DFT results

## germanium(II) selenide (space group Ibam, No. 72)
SCAN results
remark: doubtful: it includes the strain energy of another functional's geometry
relative energy (rocksalt phase = 0): 85.90 meV atom⁻¹

## rock-salt AgCl (space group Fm-3m), started as P21/m
PBE+D3(BJ) results
relative energy (rocksalt phase = 0): 0.10 meV atom⁻¹